Computed values

| Compound | System | Theory | Remark | Result |
|---|---|---|---|---|
| parallel bilayer of WSi2N4 in AbBcBbA AbBcBbA stacking | strain: -2% biaxial, stacking order: bottom → top, anions: uppercase | rev-vdW-DF2 | not checked against measurements | energy relative to AbBcBbA BcCaCcB stacking 50.69 meV per unit cell; distance from the top atomic plane of the lower layer to the bottom atomic plane of the upper layer 3.438 Å |
| bilayer of MoSiGeN4 (N-Ge-N-Mo-N-Si-N from the bottom) on MoSi2N4 in AbBcBbA AbBcBbA stacking | stacking listed bottom to top, anions in uppercase, layers strained to a common in-plane lattice constant | optB86b-vdW | not checked against measurements | energy relative to AbBcBbA BcCaCcB stacking 61.67 meV per unit cell; distance from the top atomic plane of the lower layer to the bottom atomic plane of the upper layer 3.415 Å; electrostatic potential difference (vacuum above minus vacuum below) 554.6 mV |
| bilayer of WSiGeN4 (N-Si-N-W-N-Ge-N from the bottom) in AbBcBbA AbBcBbA stacking | stacking listed bottom to top, anions in uppercase | HSE06-D3(BJ) on r2SCAN+rVV10 geometries | not checked against measurements; sensitive to the layer spacing, which this method didn't relax | energy relative to AbBcBbA BcCaCcB stacking 95.05 meV per unit cell |